Simulation summary

Q: What does PBEsol give for rhombohedral BeZn3S4 (R3m) ([1-100] axis strained uniaxially by +0.8%)?
A: The static permittivity is 8.7.

Task: estimate the PBEsol result for rhombohedral ordered Cs2Se0.5Te0.5 (R-3m).
Answer: volume 52.1 Å³/atom

Task: estimate the r2SCAN result for tetragonal MoPt4 (I4/m).
Answer: energy of formation -0.28 eV/atom

Q: What does HSE06 give for hexagonal Sc2ZrO (P63/mmc)?
A: The energy of formation is -1.51 eV/atom.